DFT results

Se-site P (PSe) (site 2 of 3) in monoclinic Sb$_{4}$SSe$_{3}$I$_{4}$ [Pm] (substituted fraction x = 1/6) was studied in PBE+D3(BJ), where its energy of substitution equals 1.67 eV.

Within SevenNet-0+D3(BJ) (machine-learned potential), Al substituting for Cd in CdZn5STe5 [P3m1] (1 in 4) is found to have an energy of substitution of -0.35 eV.

Within LDA, P-site S (SP) in trigonal Ga$_{2}$Al$_{2}$N$_{3}$P [P3m1] (substituted fraction x = 1/4) (remark: doubtful: it includes the strain energy of another functional's geometry) is found to have an energy of substitution of -0.91 eV.

Within LDA, Si-site Ga (GaSi) in rhombohedral Cd$_{2}$GeSiO$_{6}$ [R3] (substituted fraction x = 1/4) (remark: doubtful: it includes the strain energy of another functional's geometry) is found to have an energy of substitution of 4.62 eV.

Al substituting for Si (site 1 of 2) in HfSiC2 [P3m1] (1 in 8) was studied in r2SCAN+rVV10+SOC (remark: doubtful: it includes the strain energy of another functional's geometry), where its energy of substitution equals 1.04 eV.

S-site Te (TeS) in trigonal HfSnSSe$_{3}$ [P3m1] (substituted fraction x = 1/4) was studied in PBE+D3(BJ), where its energy of substitution equals 0.79 eV.

Within PBE, Sb substituting for Si (site 3 of 4) in Sn3Si5Ge8 [Pmm2] (1 in 10) (remark: doubtful) is found to have an energy of substitution of 0.42 eV.

O-site Cl (ClO) in baddeleyite-type NbNO (substituted fraction x = 1/8) was studied in PBEsol, where its energy of substitution equals 4.45 eV.

Ta-site Nb (NbTa) in hexagonal TaMoN$_{2}$ [P$\bar{6}$m2] (substituted fraction x = 1/9) was studied in PBEsol, where its energy of substitution equals -0.15 eV.

Within RPBE, Sn-site In (InSn) (3-fold site) in monoclinic Sn$_{2}$Si$_{3}$C$_{2}$Ge$_{3}$ [Cm] (substituted fraction x = 1/6) (remark: doubtful: it includes the strain energy of another functional's geometry) is found to have an energy of substitution of -0.35 eV.

Si-site Ga (GaSi) (site 4 of 6) in triclinic Sn$_{2}$Ge$_{3}$Si$_{3}$ [P1] (substituted fraction x = 1/12) was studied in PET-OMat-S (machine-learned potential), where its energy of substitution equals -0.20 eV.

Be-site Cu (CuBe) in anti-bixbyite Be$_{3}$P$_{2}$ (substituted fraction x = 1/24) was studied in LDA (remark: doubtful: it includes the strain energy of another functional's geometry), where its energy of substitution equals 0.41 eV.

W-site Nb (NbW) in hexagonal WSi$_{2}$ (substituted fraction x = 1/9) was studied in optB88-vdW (remark: doubtful: it includes the strain energy of another functional's geometry), where its energy of substitution equals -1.07 eV.

Sb-site Ge (GeSb) (site 2 of 2) in trigonal Ga$_{3}$As$_{2}$Sb [P3m1] (substituted fraction x = 1/6) was studied in PET-MAD-S 1.6 (machine-learned potential), where its energy of substitution equals 0.44 eV.

Within PBE, Sn substituting for Ga (site 2 of 3) in Ga3Nb3N8 [Pm] (1 in 6) is found to have an energy of substitution of 1.64 eV.

Within MACE-MPA-0+D3(BJ) (machine-learned potential), Br-site Te (TeBr) in orthorhombic SbSBr [Pnma] (substituted fraction x = 1/8) is found to have an energy of substitution of 1.63 eV.

Rb-site Cs (CsRb) in B1 RbF (substituted fraction x = 1/16) was studied in PBE, where its energy of substitution equals 0.10 eV.

Within MACE-MPA-0+D3(BJ) (machine-learned potential), Bi substituting for Te (site 1 of 2) in InGaSeTe [P1] (1 in 8) is found to have an energy of substitution of 0.95 eV.

Within PBE, O-site N (NO) (site 1 of 3) in beta-Ga$_{2}$O$_{3}$ (substituted fraction x = 1/18) is found to have an energy of substitution of 4.28 eV.

O-site P (PO) in rutile-type RuO$_{2}$ (substituted fraction x = 1/16) was studied in PBEsol, where its energy of substitution equals 3.50 eV.

In-site Al (AlIn) in trigonal InSb [P3m1] (substituted fraction x = 1/18) was studied in PBE (remark: doubtful: it includes the strain energy of another functional's geometry), where its energy of substitution equals -0.06 eV.

Within LDA, Cd-site In (InCd) in chalcopyrite CdSiAs$_{2}$ (substituted fraction x = 1/8) (remark: doubtful: it includes the strain energy of another functional's geometry) is found to have an energy of substitution of 0.65 eV.

B incorporated on the Zn sublattice in ordered Cd$_{0.5}$Zn$_{0.5}$Se [P-4m2, #115] (1 out of 8) was studied in PBEsol (remark: doubtful), where its energy of substitution equals 3.09 eV.

Ta-site Zr (ZrTa) in trigonal TaSi$_{2}$ [P3$_{1}$12] (substituted fraction x = 1/9) was studied in PBE (remark: doubtful: it includes the strain energy of another functional's geometry), where its energy of substitution equals -0.25 eV.

Within PBE, Ge-site Sb (SbGe) in monoclinic GeSi$_{2}$O$_{6}$ [C2] (substituted fraction x = 1/4) (remark: doubtful) is found to have an energy of substitution of 2.50 eV.

Cl substituting for S (site 2 of 2) in 4H-SnS2 [P63mc] (1 in 16) was studied in PBE+D3(BJ), where its energy of substitution equals -0.24 eV.

Within PBEsol, Al-site Ge (GeAl) (4-fold site) in orthorhombic MgAl$_{2}$S$_{4}$ [Pnma] (substituted fraction x = 1/8) is found to have an energy of substitution of 2.84 eV.

Within optB88-vdW, Nb-site Zr (ZrNb) in monoclinic TaNbO$_{5}$ [Pm] (substituted fraction x = 1/4) (remark: doubtful: it includes the strain energy of another functional's geometry) is found to have an energy of substitution of -0.21 eV.

Within SevenNet-0 (machine-learned potential), In-site Sn (SnIn) (site 2 of 2) in bixbyite In$_{2}$O$_{3}$ [Ia$\bar{3}$] (substituted fraction x = 1/16) is found to have an energy of substitution of 0.01 eV.

Ag-site Pd (PdAg) in tetragonal Zr$_{3}$Ag [P4/mmm] ((001)-oriented, in-plane biaxial strain of -1%, 1 of 8 sites doped) was studied in PBEsol, where its energy of substitution equals -0.77 eV.

Y-site Zr (ZrY) (site 2 of 2) in monoclinic Y$_{2}$TaNbO$_{8}$ [C2] (substituted fraction x = 1/4) was studied in r²SCAN, where its energy of substitution equals 1.88 eV.

Within r²SCAN, Ta-site Nb (NbTa) in tetragonal TaSiAs [P4/nmm] (substituted fraction x = 1/8) is found to have an energy of substitution of -0.32 eV.